Calculated properties

With r²SCAN, we obtain for the point defect Al_C in 4H-SiC (space group #186) (hexagonal C site, spin moment 1 μB in charge state 0 and 0 μB in charge state -1, metastable in charge state -1) (remark: the same atoms are lower as another defect; such energies were too low in their lab check) a vertical emission energy for radiative electron capture at charge state 0 of 0.75 eV, a vertical excitation energy from the defect level to the CBM, initial charge state -1 of 1.41 eV, a photon energy of vertical emission on hole capture at charge -1, if radiative of 1.20 eV and an E_opt (vertical), hole photoionization to the valence band from charge 0 of 1.86 eV.
Calculations on the point defect Ag_Zn in zinc-blende ZnS (μ_tot(q = +1) = 2 μB, μ_tot(q = 0) = 1 μB) with HISS (remark: such values missed their lab check) yield a vertical emission energy for radiative electron capture at charge state +1 of 3.58 eV and an E_opt (vertical), hole photoionization to the valence band from charge +1 of 0.34 eV.
With DD-r2SCAN, we obtain for interstitial Pt in α-Al2O3 (space group R-3c) (net spin 0 μB at charge +4 and 1 μB at charge +3) (remark: the same atoms are lower as another defect; an unsure charge correction; such values missed their lab check) a vertical emission energy for radiative electron capture at charge state +4 of 5.13 eV, a vertical excitation energy from the defect level to the CBM, initial charge state +3 of 8.91 eV, a photon energy of vertical emission on hole capture at charge +3, if radiative of 1.24 eV and an E_opt (vertical), hole photoionization to the valence band from charge +4 of 5.02 eV.
With r²SCAN, we obtain for the point defect Ni_Y in cubic Y₂O₃ (6-coordinate Y site, mean Y–O bond length 2.28 Å, spin-only moments 1 μB (charge -2) and 0 μB (charge -3), charge -3 in a higher-lying local minimum) (remark: it has rearranged away from the named sites; a lower electronic state was found; the host also self-traps holes; such energies were too low in their lab check) a photon energy of vertical emission on hole capture at charge -3, if radiative of 3.15 eV.